| Compound | Space group | System | Theory | Remark | Result |
|---|---|---|---|---|---|
| orthorhombic GaTm2Te | Cmcm, orthorhombic | neutral Ga vacancy, Ga-rich regime | DFT (r2SCAN) | - | defect formation enthalpy ΔH_f 2.9 eV |
| monoclinic Ti5ScN6 | C2/m, monoclinic | (10-1) facet | the study of adsorption in BEEF-vdW (on RPBE's structures) | - | σ_BEEF-vdW(ΔE_ads(O)) 0.37 eV |
| Ca7NiSc16Se32 | C2/m | - | HSEsol | the magnetic order is undecided | maximum local magnetic moment 1.60 Bohr magnetons; saturation magnetic polarisation J_s 0.02 T |
| monoclinic Hf6InN3 | P21/m, monoclinic | (20-1) facet | DFT (PBEsol) | - | γ_surf 1.6 J/m^2 |